Computed values

Calculations on HgZn2Te3 (Cc, monoclinic) with HSE06+D3 yield a computed VBM–CBM gap of 1.56 eV.
With r²SCAN, with a core hole, we obtain for CuV2O6 (copper(II) metavanadate) (P-1, triclinic) (element: O) a mean O 1s BE (with core hole) of 528.45 eV and a maximum O 1s BE difference between sites of 0.09 eV.
Calculations on GaV2O4 (I41/amd, tetragonal) with r²SCAN+U yield a rigidity modulus of 73 GPa and a Young's modulus of elasticity of 195 GPa.
Calculations on Hf2GeN (P63/mmc, hexagonal) (compare: mixture) with LDA against the same mixture relaxed again yield a formation energy with respect to competing phases (LDA) of 75 meV atom⁻¹.
With r²SCAN+U, we obtain for Mo2O3 (R-3c) a heat of formation of -1.93 eV/atom.
With r²SCAN+rVV10, we obtain for BaIBr (Pnma) a STH level depth of 1.43 eV and an energy gain upon hole self-trapping of 0.396 eV.
With r2SCAN, we obtain for the (110) surface of Ag3SbO4 (P-43n) a surface formation energy of 0.39 J/m².
Calculations on La4MgSi3O13 (P63, hexagonal) with r2SCAN yield a bulk elastic modulus of 126 GPa.
With r2SCAN, we obtain for ZrTe4 (P4/mcc, tetragonal) a rigidity modulus of 23 GPa and a Young's modulus of elasticity of 54 GPa.
Calculations on Rb4SrI6 (R-3c, rhombohedral) with r²SCAN+rVV10 yield a bulk elastic modulus of 12 GPa.
With r²SCAN+rVV10, we obtain for Cu2AlBSe4 (I-4, tetragonal) a bulk elastic modulus of 86 GPa.
When SnS (Pnma) is measured, the hole mobility is 90 cm²/(V s) (orthorhombic, distorted NaCl, 300 K). With AMSET in r²SCAN with spin-orbit coupling, we obtain for alpha-tin(II) sulfide (temperature: 300, carriers: holes, doping: 19) a p-type carrier mobility at 300 K computed with AMSET of 110 cm2/V·s and a thermoelectric power from AMSET for 10¹⁹ holes/cm³ at 300 K of 235 uV/K.
Calculations on Gd2AsI2 (P-3m1, trigonal) with r²SCAN+rVV10 yield an average volume per atom of 32.3 Å³ per atom.
With r2SCAN, we obtain for Sn7Ge16RuO48 (P1) a rigidity modulus of 50 GPa and a Young's modulus of elasticity of 123 GPa.
With r2SCAN, we obtain for BiTa7O19 (P-6c2, hexagonal) a bulk elastic modulus of 200 GPa.
With RPA, on RPBE's structures, we obtain for the (130) surface of YPdAg (Cmcm) (sites: 1) an adsorption energy ΔE_ads of H at the random-phase approximation (RPA) level of -0.38 eV.
Calculations on the rock-salt indium(III) antimonide(311) surface with r²SCAN+rVV10 yield a surface formation energy of 0.61 J/m².
With r²SCAN+D4, we obtain for MoNCl3 (molybdenum(VI) nitride trichloride) (P-1, triclinic) a total magnetic moment per atom of 0.00 μ_B/atom.
Calculations on LaAsTe (Pnma, orthorhombic) with r²SCANh yield a heat of formation of -1.56 eV/atom.
With r2SCAN, we obtain for Pt3V(SO4)4 (P-1, triclinic) a density of 4.86 g/cc, a decomposition energy (negative if stable) of 132 meV atom⁻¹ and a cohesive energy per atom of 4.38 eV/atom.
With HSE06, we obtain for Cd3O2Cl2 (P21/c) a computed VBM–CBM gap of 2.71 eV.
With r2SCAN, we obtain for orthorhombic perovskite CaOsO3 (remark: the magnetic order is undecided) a maximum local magnetic moment of 0.94 μ_B, a magnetic polarization J of 0.00 T, an absolute spin polarisation at the Fermi level of 0.00 % and an energy change from FM to the most stable non-FM ordering of -3 meV per magnetic atom.
With PBEsol, we obtain for the Ta5Si3N(0001) surface (P63/mcm, hexagonal) a work function of 3.80 eV.
Calculations on Ca3Ga3N5 (P-1, triclinic) with LDA yield a density of 4.59 g/cc and a decomposition energy (negative if stable) of 45 meV atom⁻¹.